Calculated properties

zinc-blende cadmium(II) oxide by PET-OMat-S (machine-learned potential) → average lattice thermal conductivity at room temperature 20.94 W/(m·K), average lattice thermal conductivity of the isotopically pure crystal at room temperature 21.99 W/(m·K)
Zn2Ga2Sn2BiSb5 (C2) by r2SCAN meta-GGA → volume per atom 31.2 Å3/atom
SrAg2PbGe (C2) by AM05 → theoretical bandgap 0.00 eV
NbWAlCu (Pmm2), on the lattice of NbWIrCu by r2SCAN meta-GGA → avg. NN distance r_NN 2.675 Å, average of the 12 shortest interatomic distances from the Al site 2.753 Å
MnNi5 (Cmmm) by SOGGA → average DOS within approximately ±0.2 eV of the Fermi level 1.178 states/eV per atom, near-E_F spin polarization -19.38 %, largest on-site spin moment 3.049 μ_B
NbAu4 (I4/m), -1.6% uniaxial strain along [001] by HSE06 hybrid DFT → average DOS within approximately ±0.2 eV of the Fermi level 0.648 states/eV per atom, energy difference ΔE with respect to the unstrained lattice 1.677 meV atom⁻¹, uniaxial tensile stress (negative in compression) -1.716 GPa
BaMgAsBr (P4/nmm), +1% biaxial strain in the (110) plane by DD-r²SCANH+SOC → theoretical lowest direct bandgap 2.457 eV
RbKPtC2 (P3m1) by DFT-LDA (remark: doubtful) → harmonic average of the effective mass of holes over crystal directions 0.449 m₀